Computed values

The etch step (*O)SiCl3 + HCl(g) + H2O(g) → *OH + H2O(g) + SiCl4(g) (HCl breaking the last Si-O back bond, with H2O as the proton's relay; once the site has reacted with 2 HCl) on α-cristobalite SiO2(101) surface with 4.9 single silanols/nm² (1.63 nm² cell) was studied in rev-vdW-DF2//r2SCAN+rVV10 (remark: not checked against measurements; a proton is already shared or passed in the adsorbed state; other bonds change too), where its pre-reaction coadsorption energy of the two molecules (negative values indicate binding) equals -1.30 eV.